Simulation summary

At the r²SCAN+rVV10 level, Pb2MnReO6 in R3m shows a heat of formation of -1.64 eV/atom.

At the DFT (PBEsol) level, hexagonal Sc-Hf-Ti compound ScHfTi in P6_3/mmc, no. 194 shows a heat of formation of 0.07 eV/atom.

At the DFT (PBE) level, trigonal copper titanium telluride (Cu2TiTe2) in P-3m1, no. 164 shows a heat of formation of -0.07 eV/atom.

At the DFT (r2SCAN) level, tetragonal sodium gadolinium oxide (Na4Gd2O5) in I4/mmm, no. 139 shows a heat of formation of -2.35 eV/atom.

At the r²SCAN+rVV10 level, tetragonal copper aluminum tin selenide (CuAlSnSe4) in I-4, no. 82 shows a heat of formation of -0.60 eV/atom.

At the r²SCAN+U level, monoclinic rubidium cobalt oxide (Rb2Co2O5) in C2, no. 5 shows a heat of formation of -1.19 eV/atom.

According to hybrid DFT (HSE06), cubic Li3PS4 in P-43m, no. 215 has a heat of formation of -1.06 eV/atom.

At the r²SCAN+rVV10 level, rhombohedral K-Ag-Bi compound K3Ag3Bi2 in R-3m, no. 166 shows a heat of formation of -0.31 eV/atom.

According to r²SCAN+rVV10, K2Sc2GeTe5 in R3m has a heat of formation of -1.18 eV/atom.

According to hybrid DFT (HSE06), monoclinic ytterbium aluminum tantalum oxide (Yb2AlTaO6) in P2_1/c, no. 14 has a heat of formation of -3.12 eV/atom.

According to DFT (r2SCAN), tetragonal potassium sodium nickel oxide (KNa2NiO2) in I4/mmm, no. 139 has a heat of formation of -1.22 eV/atom.

According to DFT (r2SCAN), Hf2SiTe2 in R-3m has a heat of formation of -0.83 eV/atom.

According to r²SCAN+U, monoclinic lithium vanadium molybdenum oxide (LiVMoO6) in P2, no. 3 has a heat of formation of -2.13 eV/atom.

According to HSEsol, tetragonal magnesium indium telluride (MgIn2Te4) in I-4, no. 82 has a heat of formation of -0.60 eV/atom.

According to DFT (r2SCAN), tetragonal Ba-In-Sn compound Ba3In2Sn2 in P4_2/mnm, no. 136 has a heat of formation of -0.71 eV/atom.

At the DFT (PBE) level, monoclinic tungsten nickel phosphide (WNi3P2) in P2_1/m, no. 11 shows a heat of formation of -0.42 eV/atom.